Simulation summary

| compound | space group | system | functional | result |
|---|---|---|---|---|
| Mn2CoAl | #216 | ε_[001] = +1%, uniaxial | HSE06 hybrid DFT | largest spin moment on one atom 3.753 μB; energy relative to the unstrained cell 0.417 meV/atom; uniaxial stress, positive in tension 1.071 GPa |
| As2STeSe | #10 | with the lattice vectors of Sb2STeSe | optB86b-vdW | density of states within about 0.2 eV of the Fermi level 0.224 states/eV per atom |